| formula | symmetry | system | method | site-projected net spin of p character (PAW sphere) [electrons] |
|---|---|---|---|---|
| monoclinic HfO2 | P21/c | Ba on Hf's site next to a vacancy of O, charge -1, spin 1/2, on the O site with 3 Hf at a mean 2.08 Å, about C1 symmetry, nucleus: O with 4 Hf at 2.14 to 2.29 Å, 2.14 Å from the atom with the most spin | HSE06 | 0.010 |